First-principles data

PBEsol on r2SCAN+rVV10 geometries gives a ferroelectric o-phase (Pca21) Hf₀.₅Zr₀.₅O₂ (001) layer between two grounded W (110) contacts (8 cation planes thick, ordered alloy, bcc W strained to fit the film, abrupt single-domain model, polarization counted from cubic fluorite, with 1/2 O added and 1/2 H added for each outermost cation at its top interface, polarized away from the top interface) (remark: the same calculation in HSE06 missed its lab check) an electron barrier (interface that the polarization points away from) of 1.40 eV, an electron barrier (interface that the polarization points toward) of 1.60 eV, a hole barrier (interface that the polarization points away from) of 2.63 eV and a hole barrier (interface that the polarization points toward) of 2.44 eV. HSE06 band edges on the r2SCAN+rVV10 line-up predicts that a shorted capacitor of tetragonal (P4mm) BaTiO3 (001) between RuO2-ended SrRuO3(001) electrodes (17 cation planes thick, ending in BaO, cubic perovskite SrRuO3 strained to fit the film, abrupt single-domain model) (remark: this method missed its lab check; sensitive to spin) has an electron barrier (interface that the polarization points away from) of 1.47 eV, an electron barrier (interface that the polarization points toward) of 0.71 eV, a hole barrier (interface that the polarization points away from) of 1.84 eV and a hole barrier (interface that the polarization points toward) of 2.61 eV. RPBE on r2SCAN+rVV10 geometries gives a ferroelectric o-phase (Pca21) Hf₀.₅Zr₀.₅O₂ (001) layer between two grounded Mo (110) contacts (film: ordered alloy of 8 cation planes, electrodes: bcc Mo strained to the film, interfaces: abrupt, single domain, P reference: cubic fluorite, added O at top interface: 1/6 per outermost cation, P direction: away from top interface) (remark: the same calculation in HSE06 missed its lab check) an electron barrier (interface that the polarization points away from) of 1.29 eV, an electron barrier (interface that the polarization points toward) of 1.36 eV, a hole barrier (interface that the polarization points away from) of 2.86 eV and a hole barrier (interface that the polarization points toward) of 2.79 eV.